gaseous Ir(NH3)⁺, triplet, cation of: ammineiridium | ωB97X-D3(BJ) | Hirshfeld charge on the Ir atom 0.54 e | Hirshfeld charge on the ammine ligand 0.46 e | Hirshfeld spin population on the Ir atom 1.97 | Hirshfeld spin population on the ammine ligand 0.03
gaseous IrH2F2⁻, singlet, anion of: difluorodihydridoiridium | ωB97X-D3(BJ) | Hirshfeld charge on the Ir atom 0.01 e | Hirshfeld charge on each H atom -0.06 e | Hirshfeld charge on each F atom -0.44 e